Simulation summary

MoWO6 (Pm), Ta_W defect, site fraction 1/4 / r2SCAN (remark: doubtful: it includes the strain energy of another functional's geometry) / substitution energy: -0.25 eV
Ge3Si3N8 (R3), O_N defect (next to 3 Si), site fraction 1/16 / PW91 (remark: doubtful: it includes the strain energy of another functional's geometry) / substitution energy: 0.64 eV
GeCrTe3, Al_Ge defect in a sheet, site fraction 1/6 / SevenNet-0 (machine-learned potential) / substitution energy: -0.50 eV
α-Li3N, Se_N defect, +1% biaxial strain in the (0001) plane, 1/8 doping / PBE+D3 (remark: doubtful: it includes the strain energy of another functional's geometry) / substitution energy: -0.43 eV